crystal  symmetry  functional  ΔH$_{f}$ [eV/atom]
pyrochlore Y$_{2}$Ge$_{2}$O$_{7}$  -  DFT (r2SCAN)  -2.85
Hf$_{2}$BAs  P6$_{3}$/mmc  DFT (r2SCAN)  -0.96
Cu$_{3}$TeSe$_{2}$  Imm2  DFT (PBEsol)  -0.07
CaY2Te3  Immm  r2SCAN+rVV10  -1.65
ordered LiCu$_{2}$Ge$_{0.25}$Si$_{0.75}$  Pm$\bar{3}$m  DFT (r2SCAN)  -0.20
Ta9W  R-3m  DFT (r2SCAN)  -0.02
Na$_{2}$B$_{14}$P$_{2}$O$_{5}$N$_{14}$H$_{2}$  P$\bar{1}$  r2SCAN+rVV10  -1.53
AlTl$_{2}$KF$_{6}$  Fm$\bar{3}$m  r2SCAN+rVV10  -3.00